InAl2BSb4 (P3m1) | DFT-r2SCAN | density: 4.938 g/cm³ | mean distance to the nearest neighbour: 2.554 Å | lattice constant a: 4.261 Å | lattice constant c: 14.26 Å | mean distance from the Sb site to its first shell of neighbours: 2.612 Å
CuTlSe2 (P-4m2) | PET-OMAD-S (machine-learned potential) | elastic constant C44: 28.51 GPa | Poisson's ratio (Hill average): 0.345 | longitudinal speed of sound in a polycrystal: 3.408 km/s | transverse speed of sound in a polycrystal: 1.659 km/s | elastic Debye temperature: 189.4 K